Simulation summary

- adsorbed Pt(PF$_3$)$_3$ on the Si-terminated (011) facet of PtSi (axes chosen so that b < a < c): rev-vdW-DF2 shortest Pt–Si bond length between adsorbate and surface 2.41 Å, shortest bond between an Pt atom of the adsorbate and an Pt atom of the surface 3.07 Å, length of the longest Pt-P bond within the adsorbed species 2.27 Å, length of the longest F-P bond within the adsorbed species 1.58 Å